DFT results

Within GGA-PBEsol, randomly placed Ta atoms on Al sites in NiAl (space group Pm-3m) (11.8 per 100 lattice sites, or 24% of the Al sites, begun with parallel moments) is found to have a N(E_F) of 0.56 states/(eV atom). Within r²SCAN on PBEsol geometries, randomly placed Mg atoms on Si sites in NiSi (space group Pnma) (12.0 per 100 lattice sites, or 24% of the Si sites) (remark: a cell changed shape, which a film might not allow) is found to have a N(E_F) of 0.30 states/(eV atom). Within r²SCAN, a free-standing 1.1 nm thick (100) film of cobalt monosilicide (space group No. 198) (20 atomic layers, both surfaces ending in Co/Si, truncated 0.87 Å above the next Co/Si layer, ordered top-side Cl adsorbate layer, 5.2 × 10¹⁴ atoms/cm²) (remark: magnetic here, unlike the bulk, perhaps spuriously; functionals differ widely on its moments) is found to have a DOS at E_F per conductor atom of 0.284 states/(eV atom). A free-standing 0.79 nm diameter [0001] nanowire of titanium (space group No. 194) (13 atoms per unit cell) was studied in PBEsol on rescaled r²SCAN geometries (remark: partly reconstructed from the ideal cut; a lower magnetic state may have been missed), where its N(E_F) equals 1.06 states/(eV atom). Randomly placed Ru atoms on Ir sites in iridium (space group No. 225) (5.8 defects per 100 lattice sites) was studied in r²SCAN on PBEsol geometries, where its N(E_F) equals 0.82 states/(eV atom). Randomly placed Ti atoms on Al sites in CuAl2 (space group I4/mcm) (2.9 per 100 lattice sites, or 4% of the Al sites) was studied in LDA on PBEsol geometries, where its N(E_F) equals 0.36 states/(eV atom). Randomly placed W atoms on Cu sites in Cu (space group Fm-3m) (12.0 per 100 lattice sites) was studied in r²SCAN on PBEsol geometries, where its N(E_F) equals 0.43 states/(eV atom). Within PBEsol on rescaled r²SCAN geometries, a free-standing 0.46 nm diameter [110] nanowire of triniobium aluminide (space group No. 223) (7 atoms/cell, cell formula Al2Nb5) is found to have a N(E_F) of 1.17 states/(eV atom). Within r²SCAN, a free-standing 0.64 nm thick (111) film of tantalum carbide (space group No. 225) (atomic layers: 5, termination: Ta on both faces) is found to have a N(E_F) of 0.431 states/(eV atom). A free-standing 1.24 nm thick (111) film of titanium disilicide (space group No. 70) (shortest axis a, longest axis c, slab of 20 atomic planes terminated by Si on both sides, cut 0.28 Å above the next Si plane, top face carrying an ordered F layer at 4.4 atoms nm⁻²) was studied in RPBE on rescaled r²SCAN geometries, where its DOS at E_F per conductor atom equals 0.532 states/(eV atom). A free-standing 0.58 nm diameter [111] nanowire of ScAl (space group Pm-3m) (8 atoms per repeat, as Al4Sc4) was studied in RPBE on rescaled r²SCAN geometries (remark: partly reconstructed from the ideal cut), where its N(E_F) equals 0.737 states/(eV atom). Randomly placed Nb atoms on Al sites in aluminum (space group No. 225) (2.9 defects per 100 lattice sites) was studied in r²SCAN on PBEsol geometries, where its N(E_F) equals 0.38 states/(eV atom). A free-standing 2.03 nm diameter [110] nanowire of Al3Sc (space group Pm-3m) (110 atoms per repeat, as Al82Sc28) was studied in RPBE on rescaled r²SCAN geometries (remark: a slightly lower magnetic state may exist), where its N(E_F) equals 0.581 states/(eV atom).